Simulation summary

r²SCAN with half a core hole run on InGaZnO4 in the amorphous phase, O atom (of a hydroxyl; neighbours Ga at 1.87 Å (which has 5 O), In at 2.10 Å (6 O); H at 0.995 Å; 1.0 Å from the defect) at interstitial H (charge +1; as a hydroxyl; nearest metals Ga at 2.3 Å, In at 2.6 Å, Ga at 2.6 Å, Zn at 2.7 Å and Ga at 2.9 Å) (remark: such values missed their lab check; a learned potential made the glass) finished: O K-edge absorption onset shift relative to the same atom without the defect = 2.39 eV, O K-edge XAS spectral centroid relative to that of the same atom in the absence of the defect = 1.54 eV
ωB97M-V//r²SCAN+rVV10 run on CF3COOH on a-SiO2 with 2.1 OSiMe3 and 2.1 OH per nm², coverage 0.69 per nm², reacted: C3H4O2F3 (with CH3 from the surface, on Si) (remark: not checked against measurements; one small patch, and a learned potential made the glass; the surface is metastable, as it has a lower form; other products may be lower) finished: energy of reactive adsorption from the gas phase, negative for exothermic adsorption = -1.78 eV